Q: What does LC-ωPBE-D3(BJ)/SMD//B3LYP-D4 give for the aqueous scission of the silicon–germanium bond in SiH(OH)2-GeH3 (a molecular model for SiGe) by HF in the presence of H3O⁺ (reactants plus 3 explicit H2O, preformed etchant complex conc. 1 M, associative mechanism) (remark: this method missed its lab check; the change with temperature is unreliable; ωB97M-V's barriers for Ge and SiGe are far above those from measured etch rates)?
A: The base-10 logarithm of the per-bond Eyring rate in s⁻¹ at 80 °C and a pre-associated etchant concentration of 1 mol L⁻¹ is -3.0.

Task: estimate the PBE0-D3(BJ)/SMD//B3LYP-D4 result for the aqueous-phase reaction of Si(OH)3-OH with water that breaks the Si–O bond (pure water, 6 explicit water molecules added, via the associative pathway) (remark: this method missed its lab check; the change with temperature is unreliable).
Answer: per-bond log10 TST rate (rate in s⁻¹) in water alone at T = 80 °C 0.7 and per-bond log10 TST rate (rate in s⁻¹) in water alone at T = 160 °C 1.0

Task: estimate the PBE0-D3(BJ)/SMD//B3LYP-D4 result for the aqueous cleavage of the Ge-Si bond of Ge(OH)2-Si on an edge of a ten-atom cage cut from silicon and capped with H, as on a (100) face, with Si elsewhere (a cluster model of SiGe) by OH⁻ (3 extra explicit H2O, [etchant] = 1 M, associative pathway) (remark: this method missed its lab check; the change with temperature is unreliable; ωB97M-V's barriers for Ge and SiGe are far above those from measured etch rates).
Answer: log10 of the pseudo-first-order Eyring rate constant per bond in s⁻¹ at 80 °C and 1 mol/L etchant 1.3

Task: estimate the r²SCAN-D4/SMD//B3LYP-D4 result for Ge-N cleavage by aqueous HF2⁻ etchant on surface-oxidized Ge nitride (surface cluster model GeF3-NH2) (3 extra explicit H2O, [etchant] = 1 M, associative pathway) (remark: this method missed its lab check; the change with temperature is unreliable; another path, with a much lower barrier, may be taken instead).
Answer: log10 of the pseudo-first-order Eyring rate constant per bond in s⁻¹ at 80 °C and 1 mol/L etchant 2.7

Task: estimate the LC-ωPBE-D3(BJ)/SMD//B3LYP-D4 result for the aqueous cleavage of the Si-Si bond of SiH2(NH2)-SiH3 (a cluster model of silicon-rich nitride) by water (pure water, 3 explicit water molecules added, via the associative pathway) (remark: this method missed its lab check; the change with temperature is unreliable).
Answer: per-bond log10 TST rate (rate in s⁻¹) in water alone at T = 80 °C 0.2 and per-bond log10 TST rate (rate in s⁻¹) in water alone at T = 160 °C 1.7

Q: What does PBE0-D3(BJ)/SMD//B3LYP-D4 give for the aqueous cleavage of the Ge-Ge bond of Ge(GeH3)(OH)2-GeH3 (a cluster model of germanium) by OH⁻ (4 further explicit waters, etchant at 1 mol/L, associative path) (remark: this method missed its lab check; the change with temperature is unreliable; ωB97M-V's barriers for Ge and SiGe are far above those from measured etch rates)?
A: The log10 of the pseudo-first-order Eyring rate constant per bond in s⁻¹ at 80 °C and 1 mol/L etchant is 1.3.

Task: estimate the r²SCAN-D4/SMD//B3LYP-D4 result for H3PO4-assisted hydrolysis of the Si–O bond in the SiO2 cluster model Si(OH)3-OSi(OH)2F in aqueous solution (3 extra explicit H2O, [etchant] = 1 M, associative pathway) (remark: this method missed its lab check; the change with temperature is unreliable).
Answer: log10 of the pseudo-first-order Eyring rate constant per bond in s⁻¹ at 80 °C and 1 mol/L etchant 3.1 and log10 of the pseudo-first-order Eyring rate constant per bond in s⁻¹ at 160 °C and 1 mol/L etchant 2.7

Q: What does PBE0-D3(BJ)/SMD//B3LYP-D4 give for Si-O hydrolysis at Si(OH)2-O in ring Si(OH)2O(SiH2O)2 (model cluster of strained SiO2), NH3-assisted, aqueous (3 extra explicit H2O, [etchant] = 1 M, associative pathway) (remark: this method missed its lab check; the change with temperature is unreliable)?
A: The log10 of the pseudo-first-order Eyring rate constant per bond in s⁻¹ at 80 °C and 1 mol/L etchant is 3.9.